DFT results

Compound & Symmetry & System & Method & Remark & Result \\
\hline
Ta2Au & Fmmm & - & HSE06 hybrid DFT & doubtful: it includes the strain energy of another functional's geometry & formation energy from the elements -0.12 eV/atom \\
MgCu4P2 & P42/mnm & (001)-oriented surface, film thickness 5.6 Å & HSEsol & - & workfunction 5.38 eV \\
Au12Cu3Zn & P4/mmm & neutral Cu antisite on the Au site (site 5 of 5), 32-atom supercell & r²SCAN+SOC & - & electronic DOS in a window of about ±0.4 eV centered on the Fermi energy 0.288 states/eV per atom \\
Ti5Ru8Al3 & P2/m & neutral vacant Ru site (next to 6 Ru and 8 Ti), 32-atom supercell & r2SCAN meta-GGA & - & electronic DOS in a window of about ±0.4 eV centered on the Fermi energy 0.470 states/eV per atom \\